{"compound": "Pt6Ni5As", "space_group": "Immm", "method": "r2SCAN", "states at Fermi level with spin-orbit coupling [per eV per atom]": 0.87}
{"compound": "Ti3TaRh", "space_group": "C2/m", "method": "r2SCAN", "states at Fermi level with spin-orbit coupling [per eV per atom]": 1.03, "cohesive energy with spin-orbit coupling [eV/atom]": 5.70}
{"compound": "LiLaBi", "space_group": "P63/mmc", "method": "r2SCAN+rVV10", "states at Fermi level with spin-orbit coupling [per eV per atom]": 0.65}
{"compound": "Au5Cu2La5", "space_group": "C2/m", "method": "r2SCAN", "states at Fermi level with spin-orbit coupling [per eV per atom]": 0.63}
{"compound": "Pt8Ni2V", "space_group": "C2/m", "method": "r2SCAN", "states at Fermi level with spin-orbit coupling [per eV per atom]": 0.99, "cohesive energy with spin-orbit coupling [eV/atom]": 5.22}
{"compound": "tetragonal GaMnPt2", "method": "r2SCAN", "states at Fermi level with spin-orbit coupling [per eV per atom]": 0.29}
{"compound": "Sn3Ti13", "space_group": "Amm2", "method": "r2SCAN", "states at Fermi level with spin-orbit coupling [per eV per atom]": 0.67}
{"compound": "Ca3Ir4Sn4", "space_group": "I-43m", "method": "r2SCAN", "states at Fermi level with spin-orbit coupling [per eV per atom]": 0.65}
{"compound": "In2Au4Ba", "space_group": "I4/mmm", "method": "r2SCAN", "states at Fermi level with spin-orbit coupling [per eV per atom]": 0.32}
{"compound": "PtNi2", "space_group": "Cm", "method": "r2SCAN", "states at Fermi level with spin-orbit coupling [per eV per atom]": 0.96, "cohesive energy with spin-orbit coupling [eV/atom]": 4.78}
{"compound": "SnTiHfC", "space_group": "P-3m1", "method": "r2SCAN", "states at Fermi level with spin-orbit coupling [per eV per atom]": 0.47}
{"compound": "Zn3Cu2NiHf3", "space_group": "P-62m", "method": "r2SCAN", "states at Fermi level with spin-orbit coupling [per eV per atom]": 0.73, "cohesive energy with spin-orbit coupling [eV/atom]": 4.16}